Compound & Symmetry & System & Method & Remark & Result \\
\hline
pyrochlore lutetium dititanate & - & - & MACE-MPA-0 (machine-learned potential) & - & formation enthalpy -3.51 eV per atom \\
TiRhPdCu & Pmmm, no. 47 & Pd$_{\mathrm{Ti}}$ (q = 0), simulation box of 32 atoms & r2SCAN meta-GGA & - & mean outward displacement of first-shell atoms from the defect site 0.026 Å; maximum host-atom displacement Δr$_{max}$ 0.085 Å \\
KMg$_{2}$Cd$_{2}$As$_{3}$ & R-3m, no. 166 & (11-20) facet, 4.4 Å thick layer & SOGGA & - & ionization potential (IP) 4.23 eV \\
CoPt$_{3}$Ni$_{2}$ & C2/m, no. 12 & - & SevenNet-l3i5 (machine-learned potential) & without LO-TO splitting & highest Γ-point phonon frequency 246 cm^-1 \\
Sc5Ru4In & P4/mmm & (110) surface, 6.8 Å film & DFT-LDA & - & work function 3.97 eV \\
In$_{5}$NP$_{3}$As & R3m, no. 160 & (11-20) facet, 6.1 Å thick layer & TM & doubtful: it includes the strain energy of another functional's geometry & surface formation energy 0.65 J m⁻² \\
PdCo2Ge2 & P4/mbm & (101) surface, 8.8 Å film & HISS & - & DOS near E$_{F}$ (about ±0.2 eV) 0.155 states/eV per atom; spin polarization ratio near the Fermi energy 26.46 %; maximum spin magnetic moment on a single atom 1.876 μ_B \\
Sr2Au3Bi & Fmmm & neutral Sr vacancy (13-fold site), 36-atom cell, from the pure elements & r2SCAN meta-GGA & - & ΔE$_{f}$ 3.59 eV \\
FeCo$_{3}$Ga$_{2}$ & P4/mmm, no. 123 & (110) facet, 8.0 Å thick layer & r2SCAN meta-GGA & - & calculated E$_{gap}$ 0.00 eV \\
ScPt$_{7}$ & Fm-3m, no. 225 & V$_{\mathrm{Pt}}$ (q = 0) (next to 12 Pt), Sc-rich environment, 32 atoms per supercell & r2SCAN meta-GGA & - & ΔE$_{f}$ 1.00 eV \\
lithium hexachlorohafnate & R-3, no. 148 & - & DFT (PBEsol) & doubtful & average electron effective mass 2.68 mₑ \\
Hf2WSi2 & P4/mbm & (100) surface, 13.2 Å film & optPBE-vdW & doubtful: it includes the strain energy of another functional's geometry & surface formation energy 2.56 J m⁻² \\